[optB86b-vdW] MgZnLa2In2 (Immm): DOS within ~0.2 eV of E_F = 1.024 states/eV per atom
[OFR2] Fe4IrNiGe2 (P-4m2): DOS within ~0.2 eV of E_F = 0.472 states/eV per atom, degree of spin polarisation around E_F = -9.84 %, maximum spin magnetic moment on a single atom = 2.689 Bohr magnetons